Computed values

Calculations on NdYBr5 in P21/m with HSE06 (remark: 4f levels left out) yield a calculated direct gap Eg^dir of 1.08 eV. Calculations on trigonal ordered Hf₀.₅Ti₀.₅Sb₀.₅As₀.₅ in P3̄m1 with r²SCAN yield a formation energy from the elements of -0.88 eV/atom. Calculations on monoclinic Ac₂RuO₆H in P2₁/c with r²SCAN yield an electron occupation of the 2p subshell per oxygen atom of 4.7, an oxygen 2p band centre (filled states only, valence band top at zero) of -2.60 eV, an electron occupation of the 1s subshell per hydrogen atom of 0.3 and a hydrogen 1s band centre (filled states only, valence band top at zero) of -6.53 eV. Calculations on triclinic NaLa(SeO₄)₂ in P1̄ with r²SCAN yield an effective hole mass 19° away from the [111̄] direction of 3.2 m0, an effective hole mass 16° away from the [011] direction of 4.8 m0 and an effective hole mass 24° away from the [11̄0] direction of 23 m0.